Calculated properties

[DFT-PBEsol] Au2AgIn2Sn (R3m, rhombohedral), (0001) plane strained biaxially by -1.2%: electronic density of states near the Fermi level (within about 0.2 eV) = 0.338 states/eV per atom, average in-plane stress (σxx + σyy)/2 (tensile > 0) = -0.984 GPa
[optB86b-vdW] cubic perovskite SrNbO3, under an applied pressure of 5 GPa: electronic density of states near the Fermi level (within about 0.2 eV) = 0.241 states/eV per atom
[DFT-r2SCAN] ScCr4C4 (I4/m), +1% uniaxial strain along [110], other dimensions held: electronic density of states near the Fermi level (within about 0.2 eV) = 0.739 states/eV per atom, E_strain = 0.957 meV per atom, longitudinal stress in uniaxial tension (+) or compression (−) = 3.224 GPa
[DFT-PBEsol] TaSiGe (P3_112, trigonal), under uniaxial strain of -1.6% in the [0001] direction: electronic density of states near the Fermi level (within about 0.2 eV) = 0.341 states/eV per atom, E_strain = 5.356 meV per atom, longitudinal stress in uniaxial tension (+) or compression (−) = -7.315 GPa
[vdW-DF2] Sc4FeZnAlGa (R3m, rhombohedral): electronic density of states near the Fermi level (within about 0.2 eV) = 0.556 states/eV per atom
[DFT-r2SCAN] ScFeMo4 (C2/m, monoclinic): electronic density of states near the Fermi level (within about 0.2 eV) = 0.868 states/eV per atom, spin polarization near the Fermi level = 13.70 %, largest local magnetic moment (spin contribution) = 2.773 μB
[DFT-HSE06] D019 Ni3Sn, under an applied pressure of 4 GPa: electronic density of states near the Fermi level (within about 0.2 eV) = 0.301 states/eV per atom
[DFT (LDA)] HfTiSSe2Te (Pm, monoclinic), strained +4.5% in shear between [001] and [010] (remark: doubtful: the cells may differ in a second way, such as a distortion that only some of them made, so their differences needn't come from the stated change): electronic density of states near the Fermi level (within about 0.2 eV) = 0.176 states/eV per atom
[rev-vdW-DF2] HfTiSSe3 (Pm, monoclinic): electronic density of states near the Fermi level (within about 0.2 eV) = 0.182 states/eV per atom
[DFT-PBEsol] Co3Ni3Ge2Si2 (Cm): electronic density of states near the Fermi level (within about 0.2 eV) = 0.764 states/eV per atom
[DFT-PBEsol] W2Ru3Ni (Cm, monoclinic), (100) plane strained biaxially by +2.4%: electronic density of states near the Fermi level (within about 0.2 eV) = 1.093 states/eV per atom, E_strain = 22.08 meV per atom, average in-plane stress (σxx + σyy)/2 (tensile > 0) = 10.46 GPa
[DFT-r2SCAN] Ta7Co (Pm-3, cubic), (001) plane strained biaxially by +1.5%: electronic density of states near the Fermi level (within about 0.2 eV) = 0.914 states/eV per atom, E_strain = 8.029 meV per atom, average in-plane stress (σxx + σyy)/2 (tensile > 0) = 5.077 GPa
[HSE12s] Mo2Ru3Ni3 (P-6m2): electronic density of states near the Fermi level (within about 0.2 eV) = 0.459 states/eV per atom
[HSE12s] Ta2W3Mo2 (R-3m, rhombohedral), (0001) plane strained biaxially by -2%: electronic density of states near the Fermi level (within about 0.2 eV) = 0.254 states/eV per atom, E_strain = 17.30 meV per atom, average in-plane stress (σxx + σyy)/2 (tensile > 0) = -8.476 GPa
[SCAN] TiMoReSe6 (Cm, monoclinic), (010) plane strained biaxially by -3.6%: electronic density of states near the Fermi level (within about 0.2 eV) = 0.223 states/eV per atom
[r2SCAN+rVV10] Cs2SbF6 (Fm-3m, cubic) (remark: doubtful: the average over energy may be far from the value at the Fermi level itself, and can even change the other way): electronic density of states near the Fermi level (within about 0.2 eV) = 0.508 states/eV per atom